formula  symmetry  theory  result
SrNi3Ge2  P63/mmc  r2SCAN meta-GGA  bulk modulus K 100 GPa
Pt₅PdMg₄  Pmmm  r2SCAN meta-GGA  interband ε_2 at 0.5 eV 72; interband ε_2 at 0.75 eV 48; interband ε_2 at 1 eV 39; interband ε_2 at 1.25 eV 23; interband ε_2 at 1.5 eV 18; interband ε_2 at 2 eV 18
C2H7ClN4O4S  P-1  r2SCAN+rVV10 shifted to the HSE06 gap  RI (long-wavelength limit) 1.71; ε_∞ 2.93; refractive index at 589 nm 1.74; zero-frequency electronic birefringence Δn(0) 0.277; birefringence value (Δn) at λ = 589 nm 0.310; V-number 31
CoAg₇F₁₂  P1̄  r2SCAN+U  valence band effective density of states N_v at 300 K 3.8e+20 cm⁻³; VB1–VB2 splitting in the spin channel of the VBM 0.01 eV; splitting between the highest spin-up and highest spin-down valence states 0.06 eV
MoLiFrO₄  F4̄3m  r2SCAN+U  hull distance 0.0 meV atom⁻¹; mass per unit volume 4.30 g/cm³; formation enthalpy with spin-orbit coupling -2.225 eV/atom
Al₄AuPdCa₂  Amm2  r2SCAN meta-GGA  modulus of elasticity in shear 41.7 GPa; elastic modulus 102 GPa; negative ratio of transverse to axial strain 0.23; mass per unit volume 5.08 g/cm³; modulus of hydrostatic compression 57.2 GPa; A_U 0.84
In₂Ir₂RhMgY₃  Amm2  r2SCAN meta-GGA  per-atom electron population of the occupied In(5s) states 1.2; occupied In 5s band center relative to the Fermi level -6.19 eV; per-atom electron population of the occupied In(5p) states 2.2; occupied In 5p band center relative to the Fermi level -2.90 eV
Bi₂AuPd₈  C2/m  r2SCAN meta-GGA  interband ε_2 at 3 eV 12; interband ε_2 at 5 eV 6.1